First-principles data

Q: What does DFT (r2SCAN) give for Ta0.59Nb0.36Ba0.05O2.425 glass (remark: a learned potential made the glass)?
A: The static dielectric constant is 21.379.

Task: estimate the DFT (r2SCAN) result for Al0.78Ta0.15La0.07O1.65 glass (remark: a learned potential made the glass).
Answer: static dielectric constant 11.859

Task: estimate the DFT (r2SCAN) result for Hf0.88Al0.12O1.94 glass (remark: a learned potential made the glass).
Answer: static dielectric constant 18.136

Task: estimate the DFT (r2SCAN) result for SiAlOxNy glass (Si:Al = 87:13, O:N = 39:61) (remark: a learned potential made the glass).
Answer: static dielectric constant 7.338

Q: What does DFT (r2SCAN) give for Ta0.88Lu0.12O2.38 glass (remark: a learned potential made the glass)?
A: The static dielectric constant is 20.084.

Task: estimate the DFT (r2SCAN) result for amorphous Sn55Si28In17 oxide (remark: a learned potential made the glass).
Answer: static dielectric constant 12.253

Task: estimate the DFT (r2SCAN) result for amorphous Si82Mg18 oxynitride with 66% N (remark: a learned potential made the glass).
Answer: static dielectric constant 8.539

Q: What does DFT (r2SCAN) give for amorphous Si88Zr12 oxynitride with 78% N (remark: a learned potential made the glass)?
A: The static dielectric constant is 10.459.